Calculated properties

Calculations on Cu16S16Si7Te16TiZn8 (P2) with r²SCANh yield an E_form of -0.49 eV per atom.
In experiments on Bi2Ge3Te6 (R-3m), the formation enthalpy is -234 kJ/mol, or -0.22 eV/atom. With optB86b-vdW, we obtain for Bi2Ge3Te6 (P6_3mc) an E_form of -0.12 eV per atom.
Calculations on Ag2MgS4Se4Sn3 (C2/m) with r2SCAN meta-GGA yield an E_form of -0.57 eV per atom.
With r2SCAN meta-GGA, we obtain for FeMnNi4Rh2 (P4/mmm) an E_form of -0.15 eV per atom.
Calculations on Ba3Sr3Be2O8 (R32) with r2SCAN meta-GGA yield an E_form of -2.90 eV per atom.
With r²SCAN+rVV10, we obtain for GeNb2Te4 (P2/m) an E_form of -0.49 eV per atom.
Calculations on Ga9K7S16 (P-1) with r²SCAN+rVV10 yield an E_form of -1.16 eV per atom.
With r²SCAN+rVV10, we obtain for CdIn2Se4 (P4_122) an E_form of -0.67 eV per atom.
With r2SCAN meta-GGA, we obtain for Cr5C4 (I4/m) an E_form of 0.03 eV per atom.
Calculations on Cu24Dy4Na3O32Pt (Cm) with r²SCAN+U yield an E_form of -1.31 eV per atom.
Calculations on Ba2CF12KLiO3Th4 (Cmmm) with r²SCAN+rVV10 yield an E_form of -3.87 eV per atom.
With r2SCAN meta-GGA, we obtain for Al4F24InNa3Rb8 (Pm-3m) an E_form of -3.36 eV per atom.
Calculations on Bi2K2Pt4Sn3Te2Zr5 (I-4m2) with r²SCAN+rVV10 yield an E_form of -1.00 eV per atom.
Calculations on Ag2Au3C3Ti4 (P6_3/mmc) with r2SCAN meta-GGA yield an E_form of -0.62 eV per atom.
With r2SCAN meta-GGA, we obtain for Mo3Sb2O12 (Pbcn) an E_form of -1.84 eV per atom.
With r²SCAN+U, we obtain for IrLiNi16O18 (Cm) an E_form of -1.22 eV per atom.
With revTPSS, we obtain for OsIrAl3 (Cmcm) an E_form of -0.65 eV per atom.
With DFT (PBEsol), we obtain for GeO4W (P2_1/c) an E_form of -1.85 eV per atom.
With r²SCAN+U+rVV10, we obtain for brannerite-type O6V2Zn an E_form of -2.19 eV per atom.
Calculations on CaMgPd (P-62m) (no spin) with r2SCAN meta-GGA yield an E_form of -0.59 eV per atom.
With r²SCAN+rVV10, we obtain for CaGa2Te4 (Cccm) an E_form of -0.80 eV per atom.
With r2SCAN meta-GGA, we obtain for CHfMg2N4Ti2 (R3m) an E_form of -1.43 eV per atom.
Calculations on S3SnSr2 (P-3m1) with HSE06+D3 yield an E_form of -1.77 eV per atom.
Calculations on GaO16Sn8TaTi2 (C222) with r²SCAN+U yield an E_form of -2.11 eV per atom.